{"formula": "FrY2F7", "sg": "Cmmm", "xc": "r2SCAN", "energy of formation [eV/atom]": -4.18}
{"formula": "KCeTeBr₂", "sg": "Cmcm, no. 63", "xc": "r2SCAN+rVV10", "energy of formation [eV/atom]": -1.91}